With rev-vdW-DF2, we obtain for HCHO* → HCO* + H* on Mo(110), 1.1 C6H5CH3 per nm² precoverage (1.75 nm² cell) (remark: this method missed its lab check on clean surfaces' barriers; any barrier to entering the layer is left out) a TS energy vs. gas-phase reactant of -2.01 eV.

With rev-vdW-DF2, we obtain for the reaction Ru(C2H5)Cp(CO)2* → Ru(cyclo[CCHCHCHCH])(C2H5)(CO)2* + H* on Ru(10-15) precovered with 4.1 C2H5 per nm² (1.69 nm² cell) (remark: this method missed its lab check on clean surfaces' barriers; the barrier may be far too high, as the path may not begin at the reactant's lowest pose; any barrier to entering the layer is left out) a TS energy vs. gas-phase reactant of -1.37 eV.

Calculations on the reaction Rh(EtCp)(cod)* → Rh(cyclo[CCH2CH2CHCHCH2CH2CH])(EtCp)* + H* on Rh(211) precovered with 7.9 NH per nm² (1.78 nm² cell, cod: 1,5-cyclooctadiene) with rev-vdW-DF2 (remark: this method missed its lab check on clean surfaces' barriers; any barrier to entering the layer is left out) yield a TS energy vs. gas-phase reactant of -0.31 eV.